Simulation summary

* PtTiTe3S (P3m1), constrained to the PtPdTe3S lattice: LDA density of states within about 0.2 eV of the Fermi level 0.775 states/eV per atom, spin polarisation near the Fermi level 47.43 %, largest spin moment on one atom 0.301 μB